First-principles data

Within HSE06 + transition-state theory with a kT/h prefactor, a C dangling bond (backed by three C, a C on a Si site of the top layer) near the interface of SiO2 on the polar faces of 4H-SiC (model 4) (0.9 Å into the 4H-SiC from interface 1, the Si face, (0001), of 4H-SiC against SiO2, total charge +1, reaction: C-H + H on an anion → bare C + H2) (remark: one path at one site in one model; the reactants have a lower arrangement; this method missed its lab check) is found to have a log10 of the ZPE-corrected forward rate constant in s⁻¹ at 125 °C of -9.5 and a log10 of the ZPE-corrected forward rate constant in s⁻¹ at 400 °C of -0.1.

Within LC-ωPBE + transition-state theory with a kT/h prefactor, a Si•(O₂Si) dangling bond near the Si(110)/SiO2 boundary (1.4 Å into the amorphous SiO2 from interface 1, total charge 0, reaction: Si• + HCl → Si-Cl + H) (remark: one path at one site in one model; not checked against measurements) is found to have a log10 of the ZPE-corrected forward rate constant in s⁻¹ at 125 °C of 3.3, a log10 of the ZPE-corrected forward rate constant in s⁻¹ at 400 °C of 7.5, a log10(k_rev/s⁻¹) with zero-point energy correction at 125 °C of -1.1 and a log10(k_rev/s⁻¹) with zero-point energy correction at 400 °C of 4.9.